Simulation summary

crystal & symmetry & theory & volume [Å3/atom] \\
\hline
tetragonal CsCuCl$_{2}$ & I4/mcm & r2SCAN meta-GGA & 33.1 \\
Mg35Mn4GeO40 & C2/m & r2SCAN+U & 9.6 \\
Bi2InTaO7 & Imma & HSE06 hybrid DFT & 13.7 \\
tetragonal RbBa$_{4}$Nb$_{13}$O$_{22}$ & I4mm & r2SCAN meta-GGA & 13.7 \\
tetragonal K$_{7}$AsS$_{2}$ & I4/mmm & HSE06+D3 & 30.9 \\
monoclinic Sc$_{5}$Ir$_{2}$O$_{12}$ & C2/m & r2SCAN meta-GGA & 11.3 \\
hexagonal TbZrB$_{4}$ & P6/mmm & r2SCAN+rVV10 & 11.1 \\
Cu2PdMoTe4 & P-42m & r2SCAN meta-GGA & 26.2 \\
tetragonal Ba$_{3}$Si$_{4}$S & I4/mcm & r2SCAN meta-GGA & 29.6 \\
triclinic La$_{7}$YBi$_{7}$IO$_{32}$ & P1 & r2SCAN meta-GGA & 14.7 \\
orthorhombic SrLu$_{2}$Se$_{4}$ & Pnma & r2SCAN meta-GGA & 26.8 \\
monoclinic Zn$_{23}$Cr$_{7}$TiSnN$_{32}$ & Cm & HSE06 hybrid DFT & 11.6 \\